Computed values

Within DFT (PBE), LaCoNiGe2 (P4/mmm) (2 + 2 superlattice) is found to have a crystallographic density D_x of 7.615 g/cm³, an average distance from each atom to its closest neighbor of 2.553 angstrom, a mean interatomic distance between nickel and its 4 nearest neighbouring atoms of 2.386 angstrom and a mean interatomic distance between cobalt and its 4 nearest neighbouring atoms of 2.370 angstrom.